First-principles data

Cd6Zn2S2AsSe5 in P3m1, far pair by r2SCAN+D4 (remark: doubtful: the moment doesn't fit the electron count, so bands are partly filled on this k-mesh) => calculated widest gap near the Fermi level 0.563 eV, calculated gap between filled and empty levels 0.000 eV
Cs$_{2}$Hg$_{3}$I$_{8}$ in P1, Tl$_{\mathrm{Cs}}$ center, 1/4 substitution by DFT-HSE06 => calculated widest gap near the Fermi level 2.727 eV, calculated gap between filled and empty levels 2.727 eV